Simulation summary

| compound | space group | method | V/N [Å³ per atom] |
|---|---|---|---|
| ordered Zr₀.₅Ti₀.₅Si₂ | Amm2 | DFT (PBEsol) | 15.1 |
| SrCaF4 | R-3m | SevenNet-0+D3(BJ) (machine-learned potential) | 15.1 |
| Al₅Cu₂Rh₅Nb₂ | P4mm | SevenNet-0 (machine-learned potential) | 14.1 |
| ordered In₀.₆Ga₀.₄P₀.₆As₀.₄ | R3m | PET-OMat-S (machine-learned potential) | 25.4 |